{"compound": "AlTe", "space_group": "P63/mmc", "method": "the study of doping limits (r2SCAN+rVV10, against HSE06's band edges)", "E_pin(p-type) − E_VBM [eV]": -0.47}
{"compound": "AuAsO4", "space_group": "C2/c, No. 15", "method": "the study of doping limits (r2SCAN, against HSE06's band edges)", "E_pin(p-type) − E_VBM [eV]": 0.46}
{"compound": "Ag2CdSnTe4", "space_group": "I-4, No. 82", "method": "the study of doping limits (r2SCAN+rVV10, against HSE06's band edges)", "E_pin(p-type) − E_VBM [eV]": 0.10, "E_C − E_F at the n-type doping limit [eV]": 0.21}
{"compound": "SnO2", "space_group": "Pbcn", "method": "the study of doping limits (r2SCAN, against HSE06's band edges)", "E_pin(p-type) − E_VBM [eV]": 0.86}
{"compound": "Sr2GeSe4", "space_group": "Pnma, No. 62", "method": "the study of doping limits (r2SCAN, against HSE06's band edges)", "E_pin(p-type) − E_VBM [eV]": 0.18, "E_C − E_F at the n-type doping limit [eV]": 0.59}
{"compound": "SmBi3O6", "space_group": "R3, No. 146", "method": "the study of doping limits (r2SCAN, against HSE06's band edges)", "E_pin(p-type) − E_VBM [eV]": 0.67}
{"compound": "Ti2Sn3O10", "space_group": "P-42_1m, No. 113", "method": "the study of doping limits (r2SCAN, against HSE06's band edges)", "E_pin(p-type) − E_VBM [eV]": 1.62, "E_C − E_F at the n-type doping limit [eV]": -0.14}
{"compound": "LiGe3AsTe5", "space_group": "Cm, No. 8", "method": "the study of doping limits (r2SCAN+rVV10, against HSE06's band edges)", "E_pin(p-type) − E_VBM [eV]": -0.06, "E_C − E_F at the n-type doping limit [eV]": 0.819}
{"compound": "ordered Mg0.2Zn0.8S", "space_group": "P3m1, No. 156", "method": "the study of doping limits (r2SCAN, against HSE06's band edges)", "E_pin(p-type) − E_VBM [eV]": -0.10}
{"compound": "chalcopyrite CuAlSe2", "method": "the study of doping limits (r2SCAN+rVV10, against HSE06's band edges)", "E_pin(p-type) − E_VBM [eV]": -0.33, "E_C − E_F at the n-type doping limit [eV]": 1.23}
{"compound": "alpha-quartz-type GaAsO4", "space_group": "P3_121, No. 152", "method": "the study of doping limits (r2SCAN, against HSE06's band edges)", "E_pin(p-type) − E_VBM [eV]": 1.77}
{"compound": "SiTe", "space_group": "R3m", "method": "the study of doping limits (r2SCAN, against HSE06's band edges)", "E_pin(p-type) − E_VBM [eV]": -0.46, "E_C − E_F at the n-type doping limit [eV]": 0.96}
{"compound": "LiInO2", "space_group": "I4_1/amd, No. 141", "method": "the study of doping limits (r2SCAN, against HSE06's band edges)", "E_pin(p-type) − E_VBM [eV]": 1.28, "E_C − E_F at the n-type doping limit [eV]": -0.04, "minimum of the electron and hole doping limits [eV]": -0.04}
{"compound": "ordered Cd0.8Zn0.2Te", "space_group": "I-4, No. 82", "method": "the study of doping limits (r2SCAN+rVV10, against HSE06's band edges)", "E_pin(p-type) − E_VBM [eV]": -0.32, "E_C − E_F at the n-type doping limit [eV]": -0.13}
{"compound": "CsNaS3", "space_group": "Cmc2_1, No. 36", "method": "the study of doping limits (r2SCAN+rVV10, against HSE06's band edges)", "E_pin(p-type) − E_VBM [eV]": -0.23}
{"compound": "In2Ga3P3Te3", "space_group": "Cm, No. 8", "method": "the study of doping limits (r2SCAN, against HSE06's band edges)", "E_pin(p-type) − E_VBM [eV]": 0.69}